CsLiSO4 (P63), Ba substituting for Cs, 1 in 4 by PBE+D3 => net spin moment of the cell 1 μB, largest spin moment on one atom 0.071 μB
chalcopyrite CuAlS2 (I-42d), neutral Cu-on-Al antisite, 32-atom cell by DFT-PBE (remark: doubtful: the moment doesn't fit the electron count, so bands are partly filled on this k-mesh) => net spin moment of the cell 0.597 μB, largest spin moment on one atom 0.061 μB
Ti3VO8 (C2/m, #12), neutral vanadium-on-Ti antisite defect (site 1 of 2), 36-atom cell by HSEsol => net spin moment of the cell 4 μB, largest spin moment on one atom 0.804 μB
BaSrMgTeO6 (F-43m), neutral Te vacancy, 40-atom cell by DFT-PBEsol => net spin moment of the cell 6.002 μB, largest spin moment on one atom 0.684 μB
ScCuSTe (Pmm2, #25), Zr at the Sc position (ZrSc), 1 in 8 by DFT (LDA) (remark: doubtful) => net spin moment of the cell 0.000 μB, largest spin moment on one atom 0.000 μB
ordered Sn0.125Si0.875C (Cm, #8), In at the Si position (InSi) (site 5 of 7), 1 in 14 by DFT (LDA) (remark: doubtful) => net spin moment of the cell 0.000 μB, largest spin moment on one atom 0.000 μB
Bi5SbSe6 (P3m1, #156), Pb at the Bi position (PbBi) (site 3 of 5), 1 in 15 by vdW-DF-cx (remark: doubtful) => net spin moment of the cell 0.050 μB, largest spin moment on one atom 0.006 μB
GaVTe4 (P2/m, #10), neutral Ga-site vacancy (v_{Ga}), 24-atom cell by HSEsol => net spin moment of the cell 0.002 μB, largest spin moment on one atom 1.771 μB
Cd2HgZn2S5 (R3m, #160), Cu at the Zn position (CuZn) (site 2 of 2), 1 in 8 by DFT-PBEsol (remark: doubtful: the moment doesn't fit the electron count, so bands are partly filled on this k-mesh) => net spin moment of the cell 0.555 μB, largest spin moment on one atom 0.209 μB
W3MoS8 (P-6m2), Ta substituting for W (site 1 of 2), 16.7% Ta by DFT (LDA) (remark: doubtful) => net spin moment of the cell 0.000 μB, largest spin moment on one atom 0.000 μB
rutile GeO2, As at the O position (AsO), 1 in 16 by SCAN => net spin moment of the cell 1 μB, largest spin moment on one atom 0.343 μB
graphite (C) (P63/mmc, #194), neutral C self-interstitial (C_{i}), 48-atom cell by rev-vdW-DF2 (remark: doubtful) => net spin moment of the cell 0.244 μB, largest spin moment on one atom 0.019 μB